Simulation summary

When the gas-phase dissociative electron attachment e⁻ + Si(O)HBr → Si(O)H⁻ + Br is calculated with r2SCAN-D4//ωB97X-D3(BJ) (remark: not checked against measurements), the thermochemical threshold at 0 K is 1.92 eV.
We ran r2SCAN+rVV10 on monoclinic P21/c ZrO2 doped with 6.25% Ge on the cation sites (stress-free, Zr30Ge2O64 SQS supercell, one configuration) and found that its effective CN of Ge is 5.5, its mean bond length around Ge is 1.921 angstrom, its effective CN of Zr is 6.5, its mean bond length around Zr is 2.132 angstrom, its effective CN of O is 3.3 and its mean bond length around O is 2.117 angstrom.
When the gas-phase reaction WCl4 + H2 → WHCl3 + HCl is calculated with transition-state theory on PBE0-D3(BJ) (remark: not checked against measurements; oxidative addition wasn't searched), the log10 of the pseudo-first-order rate constant in s⁻¹ at 100 Pa of co-reactant and 200 °C is -7.0, the log10 of the pseudo-first-order rate constant in s⁻¹ at 100 Pa of co-reactant and 300 °C is -4.9 and the log10 of the pseudo-first-order rate constant in s⁻¹ at 100 Pa of co-reactant and 400 °C is -3.4.
We ran scalar-relativistic Hartree-Fock on the P–Cu pair (neutral atoms, isolated) (lowest state found, referenced to the free atoms) (remark: not checked against measurements) and found that its energy relative to the separated atoms at R = 0.5 Å is 839.7 eV, its energy relative to the separated atoms at R = 0.6 Å is 487.7 eV, its energy relative to the separated atoms at R = 0.7 Å is 277.5 eV, its energy relative to the separated atoms at R = 0.8 Å is 157.8 eV, its energy relative to the separated atoms at R = 0.9 Å is 93.31 eV and its energy relative to the separated atoms at R = 1 Å is 57.69 eV.